Within a thermal average over PBEsol's bands (fitted to HSE06's), rhombohedral SmKS<sub>2</sub> (R-3m) is found to have an electron conductivity effective mass (HSE06) of 0.567 m₀.

orthorhombic VSrNaF<sub>6</sub> (P2<sub>1</sub>2<sub>1</sub>2<sub>1</sub>) was studied in r2SCAN+U, where its crystallographic density D<sub>x</sub> equals 3.53 g/cc and its energy relative to the most stable decomposition products equals 9 meV atom⁻¹.

hexagonal Ni<sub>3</sub>SrGe<sub>2</sub>(10-13) surface (P6<sub>3</sub>/mmc) (no spin) was studied in r2SCAN, where its E<sub>surf</sub> equals 1.3 J/m2.

rhombohedral Sr<sub>6</sub>BiAlB<sub>6</sub>O<sub>18</sub> (R-3) was studied in r2SCAN, where its bulk modulus B equals 89 GPa.

Within HSE06, Cu6MnTaSe8 (F-43m) is found to have a largest atom-resolved magnetic moment of 3.47 Bohr magnetons, a magnetization of 0.00 T and a magnetic energy difference ΔE = E<sub>other</sub> − E<sub>FM</sub> (lowest-energy other order) of -39 meV per magnetic atom.

tetragonal Mg<sub>5</sub>Y<sub>4</sub>Sr (P4/mmm) was studied in r2SCAN, where its bulk modulus B equals 38 GPa.

orthorhombic BaB<sub>4</sub>O<sub>7</sub> (barium tetraborate) (Pnma) was studied in r2SCAN, where its bulk modulus B equals 174 GPa.

Within r2SCAN, monoclinic Ag<sub>2</sub>Ba<sub>5</sub> (C2/c) is found to have a formation energy per atom of -0.1 eV per atom.

Within r2SCAN, tau-manganese aluminum (P4/mmm) is found to have a largest atom-resolved magnetic moment of 3.17 Bohr magnetons, a magnetization of 0.00 T, an absolute value of the spin polarization at E<sub>F</sub> of 0.00 % and a magnetic energy difference ΔE = E<sub>other</sub> − E<sub>FM</sub> (lowest-energy other order) of -47 meV per magnetic atom. Experimentally, MnAl (L1_0, P4/mmm) has a saturation magnetisation of 0.704 T. Experimentally, MnAl (τ, P4/mmm) has an ordered moment of 1.94 μB (for Mn).

Within strained cells' stresses (r2SCAN+rVV10), MgZnSe2 (P-4m2) is found to have a longitudinal elastic constant c<sub>l</sub> (input to AMSET) of 87 GPa.

Nb8TlC4 (C2/m) was studied in r2SCAN, where its bulk modulus B equals 206 GPa.

tetragonal Zn<sub>3</sub>BeNi<sub>4</sub>(110) surface (P4/mmm) (no spin) was studied in r2SCAN, where its WF equals 4.6 eV.

rhombohedral ScNaTe<sub>2</sub> (R-3m) was studied in a model fitted to full electron-phonon transport (PBEsol, on bands fitted to HSE06's) (remark: not converged), where its peak directionally averaged thermoelectric power factor for electrons, predicted by a model fit to full matrix elements equals 14 μW/(cm K²).

trigonal Bi<sub>2</sub>Mg<sub>2</sub>La(0001) surface (P-3m1) was studied in r2SCAN, where its E<sub>surf</sub> equals 0.5 J/m2.

Within HSE06, Sr4CaO5 (I4/m) is found to have a calculated min. direct gap of 4.98 eV.

Within Boltzmann equation in r2SCAN+U, with O's mass set to 300, trigonal NiAsO<sub>3</sub> (P-31m) (temperature: 300, mass of: O, mass: 300.0) (remark: without scattering by spins) is found to have a κ<sub>l</sub>,avg (300 K, BTE, r2SCAN+U, mass of one element modified) of 6.20 W/m·K, a maximum directional κ<sub>lat</sub> at T = 300 K from the phonon BTE with r²SCAN+U force constants and an artificial mass for one element of 7.04 W/m·K, a lattice thermal conductivity along the least conductive direction at 300 K (BTE, r2SCAN+U, atomic mass of one element modified) of 4.53 W/m·K, a ratio of κ<sub>ph</sub> in the most conductive direction to that in the least conductive at 300 K with one element assigned a different mass (BTE, r2SCAN with Hubbard U) of 1.55, a r2SCAN+U BTE mean phonon thermal conductivity κ<sub>ph</sub> at 300 K with no isotope disorder and the mass of one element substituted of 6.23 W/m·K and an a-axis lattice thermal conductivity at 300 K (BTE, r2SCAN+U, atomic mass of one element modified) of 7.04 W/m·K.

tetragonal Al<sub>5</sub>Ni<sub>2</sub>Hf(116) surface (I4/mmm) (no spin) was studied in r2SCAN+rVV10, where its E<sub>surf</sub> equals 2.0 J/m2.

rhombohedral GaInAsP (R3m) was studied in HSE06, where its calculated band gap E<sub>g</sub> equals 0.7 eV.

Within Boltzmann equation in r2SCAN, with Ta's mass set to 92.9, corundum-type Ta<sub>2</sub>Mg<sub>4</sub>O<sub>9</sub> (temperature: 300, mass of: Ta, mass: 92.9) is found to have a directionally averaged κ<sub>L</sub> at 300 K from the r2SCAN phonon BTE with one element's mass altered of 8.73 W/m·K, a phonon thermal conductivity κ<sub>ph</sub> in the highest-κ direction at 300 K, from the Boltzmann equation with r2SCAN and a modified mass for one element of 9.22 W/m·K, a κ<sub>lat</sub> along the lowest-conductivity axis (T = 300 K, BTE, r²SCAN, mass of one atomic species changed) of 8.48 W/m·K, a κ<sub>L</sub>,max/κ<sub>L</sub>,min at 300 K (r²SCAN, BTE, mass of one element modified) of 1.09, a mean phonon thermal conductivity of the isotopically pure crystal at 300 K from the Boltzmann transport equation in r2SCAN, with the mass of one element altered of 8.82 W/m·K and an average frequency-normalised phonon broadening at 300 K from Boltzmann transport in r2SCAN with a modified mass for one element of 1.53 %.

Within r2SCAN, tetragonal CaSiO<sub>3</sub> (monocalcium silicate) (I4<sub>1</sub>/a) is found to have a MFP below which phonons contribute 50% of κ<sub>lat</sub> at 300 K (r²SCAN, BTE) of 47.2 nm and a r2SCAN BTE 4ph share of heat-carrying phonon scattering at T = 300 K of 4.4 %.

triclinic Mn<sub>6</sub>LiO<sub>12</sub> (P1) was studied in r2SCAN, where its volume equals 11 Å³/atom.

Within r2SCAN, C15 Cr<sub>2</sub>Ti is found to have a λ⟨ω²⟩ (r2SCAN, with any SOC correction) of 221 meV², a logarithmic moment ω<sub>log</sub> of the Eliashberg spectral function at the r2SCAN level, after any spin-orbit correction of 28.0 meV and a clean-limit depairing current density of 0.00 MA/cm².

trigonal LiSb<sub>4</sub>Se<sub>7</sub> (P-3m1) (gap: HSE06) was studied in Meep, on r2SCAN+rVV10, where its best focus (BF) difference between two pitches on the photomask equals 15.5 nm and its image contrast of the mask's dense lines equals 93.2 %.

Within isotropic Eliashberg theory in PBEsol, with spin-orbit coupling, hexagonal Bi<sub>2</sub>OsSc<sub>6</sub> (P-62m) is found to have an isotropic Eliashberg T<sub>c</sub> with SOC of 2.2 K.